{"compound": "BH₃* → BH₂* + H* on Ir(211) precovered with 14.6 F/nm²", "system": "1.09 nm² cell", "method": "harmonic transition-state theory on optB88-vdW//rev-vdW-DF2", "remark": "the same calculation in rev-vdW-DF2 missed its lab check on clean surfaces' barriers; the layer rearranges into a higher form than its reference, and a lower one may exist; the layer has a lower arrangement that the search missed; the barrier may be far too high, as the path may not begin at the reactant's lowest pose; the saddle has no imaginary mode on a rigid slab; the saddle is mainly another motion than the bond's breaking", "log10 of the forward rate constant in s⁻¹ (200 °C)": 10.3, "log10 of the forward rate constant in s⁻¹ (300 °C)": 10.7, "log10 of the forward rate constant in s⁻¹ (400 °C)": 11.1}
{"compound": "reaction Rh(C2H4)2(Cp)* + O* → Rh(C2H4)2* + cyclo[CH(O)CHCHCHCH]* on Rh(111) precovered with 5.1 O per nm²", "system": "1.57 nm² cell", "method": "harmonic transition-state theory on RPBE//rev-vdW-DF2", "remark": "only an estimate, as no saddle converged; may be too fast, as any rise to the separated fragments isn't counted", "log10 of the forward rate constant in s⁻¹ (200 °C, per site at unit coverages)": -3.0, "log10 of the forward rate constant in s⁻¹ (300 °C, per site at unit coverages)": -0.2, "log10 of the forward rate constant in s⁻¹ (400 °C, per site at unit coverages)": 1.8}
{"compound": "dissociation of adsorbed HCOOH into adsorbed CHOH and O on N(CH₃)₂-precovered Mo(321) (3.6 N(CH₃)₂ per nm²)", "system": "1.11 nm² cell", "method": "harmonic transition-state theory on RPBE//rev-vdW-DF2", "log10 of the forward rate constant in s⁻¹ (200 °C)": 9.2, "log10 of the forward rate constant in s⁻¹ (300 °C)": 9.9, "log10 of the forward rate constant in s⁻¹ (400 °C)": 10.4}